Computed values

Q: What does r²SCAN give for Os₃GdNaSi₃ [No. 129]?
A: The average volume per atom is 17.9 Å^3/atom.